Calculated properties

Task: estimate the optB88-vdW//rev-vdW-DF2 result for the reaction MoH2Cp2* → MoHCp2* + H* on Mo(110) precovered with 1.1 (Cp) per nm² (surface cell area 1.75 nm²) (remark: the same calculation in rev-vdW-DF2 missed its lab check on clean surfaces' barriers; the barrier may be far too high, as the path may not begin at the reactant's lowest pose; only an estimate, as no saddle converged).
Answer: TS energy vs. gas-phase reactant -3.79 eV

Task: estimate the r²SCAN result for an O interstitial defect (O_i) in zinc blende cadmium monosulfide.
Answer: minimum O–S interatomic distance in charge state +1 1.58 angstrom